Calculated properties

a shorted capacitor of wurtzite Al0.67Sc0.33N (0001) between Ti-ended TiN(111) electrodes, 8 cation planes thick, ordered alloy with zigzag chains of the rarer cation, rock-salt TiN strained to fit the film, abrupt single-domain model, with Ru in place of the metal of the electrode's first plane at its top interface, polarized away from the top interface, at the interface that the polarization points away from by r²SCAN+rVV10 (remark: not checked against measurements; the electrode is strained by up to 5.6%; an electrode reconstructed) → areal density of contacts from the film's Al to the electrode's Ru 21.7 per nm², shortest length of contacts from the film's Al to the electrode's Ru 3.06 Å, mean length of contacts from the film's Al to the electrode's Ru 3.08 Å